perovskite SrIrO3 (Pnma) was studied in DFT (r2SCAN), where its net magnetic moment equals 0.20 μB/atom.